Computed values

formula & functional & cohesive energy per atom [eV per atom] & experiment \\
\hline
α-ThC$_2$ & r2SCAN & 7.44 & cohesive energy = 7.35 eV per atom (monoclinic, atomization energy from thermochemical data at 298 K) \\